Au4Ti in C2/m by v2-sregTM -> N(E) within ~0.4 eV of E_F 0.728 states/eV per atom
IrTi3O in I4/mcm, neutral O monovacancy, 30 atoms/cell by GGA-PBEsol -> N(E) within ~0.4 eV of E_F 0.844 states/eV per atom